Computed values

We ran PBEsol on Ba$_2$CoLaO$_6$ (Fm-3m) (+2% biaxial strain in the (001) plane) and found that its density of states within about 0.2 eV of the Fermi energy is 0.565 states/eV per atom, its spin polarization ratio near the Fermi energy is -99.07 %, its maximum spin magnetic moment on a single atom is 1.372 μB, its strain energy E$_s$ is 9.552 meV/atom and its mean biaxial stress (tension positive) is 5.186 GPa.
When cubic titanium trialuminide (-3% uniaxial strain along [110]) is calculated with HSE06, the density of states within about 0.2 eV of the Fermi energy is 0.439 states/eV per atom, the ⟨v$_F$⟩ is 6.434 10⁵ m/s, the strain energy E$_s$ is 8.408 meV/atom and the uniaxial stress (+ tensile, − compressive) is -6.551 GPa.
When Ta4SnC2As (P-6m2) (+0.8% biaxial strain in the (0001) plane) is calculated with PBEsol, the density of states within about 0.2 eV of the Fermi energy is 0.403 states/eV per atom, the strain energy E$_s$ is 1.383 meV/atom and the mean biaxial stress (tension positive) is 1.629 GPa.
We ran vdW-DF-C09 on C$_2$Hf$_5$P$_2$Zr (Amm2) (+1.5% biaxial strain in the (100) plane) and found that its density of states within about 0.2 eV of the Fermi energy is 0.374 states/eV per atom.
When NbMo2SiN2 (P4mm) is calculated with TM, the density of states within about 0.2 eV of the Fermi energy is 0.689 states/eV per atom.
When Ge$_2$NSc$_2$Y$_2$ (I4/mmm) is calculated with MS0, the density of states within about 0.2 eV of the Fermi energy is 0.720 states/eV per atom.
When Au$_7$PtSc (Imm2) is calculated with PBEsol, the density of states within about 0.2 eV of the Fermi energy is 0.436 states/eV per atom.
When AgHfRhSn (F-43m) is calculated with r2SCAN, the density of states within about 0.2 eV of the Fermi energy is 0.241 states/eV per atom, the ⟨v$_F$⟩ is 3.213 10⁵ m/s, the stiffness matrix element C11 is 149.5 GPa, the stiffness matrix element C12 is 160.8 GPa and the stiffness matrix element C44 is 62.15 GPa.
We ran LDA (VWN) on IrNb$_5$ (Cmmm) (at 8 GPa) and found that its density of states within about 0.2 eV of the Fermi energy is 0.589 states/eV per atom.
When CoPd (Pmma) (-1.5% biaxial strain in the (001) plane) is calculated with LDA, the density of states within about 0.2 eV of the Fermi energy is 1.050 states/eV per atom, the ⟨v$_F$⟩ is 2.783 10⁵ m/s, the spin polarization ratio near the Fermi energy is -74.53 %, the maximum spin magnetic moment on a single atom is 1.818 μB, the strain energy E$_s$ is 6.746 meV/atom and the mean biaxial stress (tension positive) is -6.325 GPa. When unstrained CoPd (phase not stated) is measured, the ordered moment is 2 μB (for Co, neutron diffraction).
When HfZr3Ni2Ge2Si2 (Cm) (at 2.5 GPa) is calculated with PBEsol, the density of states within about 0.2 eV of the Fermi energy is 0.569 states/eV per atom.
We ran r2SCAN+D3(BJ) on BiSe$_4$V (C2/m) and found that its density of states within about 0.2 eV of the Fermi energy is 0.560 states/eV per atom, its spin polarization ratio near the Fermi energy is 27.00 % and its maximum spin magnetic moment on a single atom is 1.380 μB.
We ran PBEsol on Ba2RuFeO6 (Fm-3m) (-0.75% uniaxial strain along [111]) and found that its density of states within about 0.2 eV of the Fermi energy is 0.700 states/eV per atom, its spin polarization ratio near the Fermi energy is 59.53 %, its maximum spin magnetic moment on a single atom is 3.622 μB, its strain energy E$_s$ is -3.653 meV/atom and its uniaxial stress (+ tensile, − compressive) is -1.894 GPa.
We ran LDA (VWN) on AsTeU (I4/mmm) and found that its density of states within about 0.2 eV of the Fermi energy is 2.509 states/eV per atom, its spin polarization ratio near the Fermi energy is 82.04 % and its maximum spin magnetic moment on a single atom is 1.776 μB. When AsTeU (I4/mmm) is measured, the ordered moment is 1.29 μB (for U, neutron diffraction).
We ran MVS on Ag$_3$Ni$_2$ (Immm) (on the lattice of Ni2Cu3) and found that its density of states within about 0.2 eV of the Fermi energy is 0.698 states/eV per atom.
We ran mBEEF on Cu3AuAg6 (C2) and found that its density of states within about 0.2 eV of the Fermi energy is 0.260 states/eV per atom.
We ran r2SCAN+rVV10 on HfNbO4 (I-4m2) and found that its density of states within about 0.2 eV of the Fermi energy is 0.841 states/eV per atom.
We ran WC on HfPt3Zn2 (P4/mmm) (on the lattice of VPt3Zn2) and found that its density of states within about 0.2 eV of the Fermi energy is 0.361 states/eV per atom.
We ran vdW-DF-C09 on CoNb$_2$ (P-3m1) (on the lattice of Nb2Ru) and found that its density of states within about 0.2 eV of the Fermi energy is 0.966 states/eV per atom, its spin polarization ratio near the Fermi energy is 32.33 % and its maximum spin magnetic moment on a single atom is 1.050 μB.
When CoNiRhRu (Cmm2) is calculated with r2SCAN, the density of states within about 0.2 eV of the Fermi energy is 1.200 states/eV per atom, the ⟨v$_F$⟩ is 3.098 10⁵ m/s, the spin polarization ratio near the Fermi energy is -49.69 % and the maximum spin magnetic moment on a single atom is 2.229 μB.
We ran SCAN on Al$_2$BaO$_6$Sn (P4/mmm) and found that its density of states within about 0.2 eV of the Fermi energy is 0.140 states/eV per atom.
When Ag$_7$Pt (Fm-3m) is calculated with rMS-RPBEl, the density of states within about 0.2 eV of the Fermi energy is 0.234 states/eV per atom.
We ran HISS on Al$_2$B$_2$CrNb$_3$ (P3m1) and found that its density of states within about 0.2 eV of the Fermi energy is 0.362 states/eV per atom.
We ran vdW-DF2 on CGeSi3 (Imm2) and found that its density of states within about 0.2 eV of the Fermi energy is 0.041 states/eV per atom.